{"formula": "bilayer with Mg(OH)2 on top of WSe2", "xc": "r2SCAN+rVV10 with HSE06 band edges", "remark": "this method failed a lab check: barrier for holes", "hole barrier from the lower sheet into the upper [eV]": 0.396}
{"formula": "tetragonal BaTiO3 (100) covered by cubic MgSe (100), fit 3", "xc": "r2SCAN+rVV10", "work of separation [J/m²]": 0.786, "shortest distance across [Å]": 2.05, "interface dipole [eV]": 0.238}